Simulation summary

Compound & Symmetry & Method & Average electron effective mass [m_0] \\
\hline
triclinic SnGaKSeS$_3$ & P1 & HSEsol & 0.40 \\
Sr2CaWO6 & C2/m & r2SCAN-L & 1.06 \\
hexagonal CdCsP & P6$_3$/mmc & DFT-PBEsol & 0.05 \\
rhombohedral ordered Zn$_{0.4}$Cd$_{0.6}$S$_{0.6}$Se$_{0.4}$ & R3m & DFT-PBEsol & 0.09 \\
triclinic ordered MgAs$_{0.5}$P$_{3.5}$ & P1 & DFT-r2SCAN & 0.42 \\
orthorhombic GaAlTe$_3$ & Cmc2$_1$ & HSE06+D3(BJ) & 0.38 \\
monoclinic MgSrBaP$_2$ & Cm & r2SCAN+D4 & 0.43 \\
orthorhombic Cd$_3$BeSe$_2$Te$_2$ & Cmm2 & DFT-PBEsol & 0.10 \\
monoclinic ZnMg$_3$Hg$_2$S$_4$Se$_2$ & Pm & DFT-r2SCAN & 0.15 \\
tetragonal ordered Cs$_{0.5}$K$_{0.5}$MgSb$_{0.25}$P$_{0.75}$ & I4mm & DFT (LDA) & 0.20 \\
hexagonal GaCa$_3$AsO$_3$ & P6$_3$/mmc & DFT-PBEsol & 0.15 \\
trigonal SnGaIO$_6$ & P312 & r2SCAN+rVV10 & 0.41 \\